Computed values

When the (110) surface of PtNiCu3 (space group Imm2) (8.4 Å film) is calculated with r²SCAN, the electron work function is 5.10 eV.

When the (001) surface of NbVSi (space group Pnma) (7.9 Å film) is calculated with HSEsol, the electron work function is 4.24 eV.